Calculated properties

We ran r²SCAN on monoclinic Ag₃O₄ [P2₁/c] (remark: the magnetic order is undecided) and found that its largest atomic moment is 0.12 μB, its magnetisation is 0.08 T, its size of the spin polarisation at Fermi level is 19 % and its lead of parallel spins over the best other order is 3 meV per magnetic atom.
We ran r2SCAN+U on tetragonal NiPdF₄ [I4₁md] and found that its magnetic moment is 0.0 μB/atom.
We ran PBEsol on orthorhombic Pb(OH)₄ [Fdd2] (compare: mixture) and found that its band gap in PBEsol is 0.75 eV.
We ran r2SCAN+U on tetragonal K₂CoMnO₄ [I4̄] and found that its magnetic moment is 0.0 μB/atom.
We ran r²SCAN on orthorhombic Au₂TlP₂ [Cmcm] and found that its volume is 21 Å³/atom.
Experimentally, CrCl2 (Pnnm) has a density of 2.88 g/cm³ (298 K). When orthorhombic CrCl₂ [Pnnm] is calculated with r2SCAN+U, the density is 2.90 g/cm³ and the energy above competing phases is -87 meV/atom.
We ran r2SCAN+rVV10 on rhombohedral CrTiV₂O₆ [R3] and found that its magnetic moment is 0.0 μB/atom.
We ran r2SCAN+U on triclinic LiMn₃O₆ [P1] and found that its formation energy is -2.0 eV/atom.